1. (01-12) surface of α-AlF3 at its pentacoordinate site, reaction Al* + F* + H2O(g) → Al(OH)* + HF(g) at a top Al atom (originally bonded to 5 F), cell area 1.92 nm²: HSE06-D3(BJ)//r2SCAN+rVV10 (remark: not checked against measurements) ΔE_rxn for the ligand-uptake step 0.06 eV
2. GaF3(01-12) with a single GaF3 unit added, reaction GaI* + F* + HI(g) → GaI2* + HF(g) at the added Ga atom (originally bonded to 6 F), cell area 2.01 nm²: RPBE//r2SCAN+rVV10 (remark: not checked against measurements) ΔE_rxn for the ligand-uptake step -0.25 eV
3. fluorinated bixbyite In2O3(111) with 3.4 F/nm², reaction In* + F* + CH3COOH(g) → In(CH3COO)* + HF(g) at a top In atom (originally bonded to 3 O and 3 F), cell area 1.78 nm²: r2SCAN+rVV10 (remark: not checked against measurements; a state may be metastable) ΔE_rxn for the ligand-uptake step -0.18 eV
4. β-ZrF4 (100) facet, reaction Zr* + N2H4(g) → Zr(N2H4)* at a top Zr atom (originally bonded to 6 F), cell area 1.54 nm²: HSE06-D3(BJ)//r2SCAN+rVV10 (remark: not checked against measurements; a state may be metastable) ΔE_rxn for the ligand-uptake step -1.77 eV